{"compound": "LiH2N", "space_group": "C2, monoclinic", "system": "S at the N position, 1 in every 8 substituted", "method": "BLYP", "calculated maximum gap around the Fermi energy [eV]": 0.945, "calculated energy gap between occupied and unoccupied states [eV]": 0.752}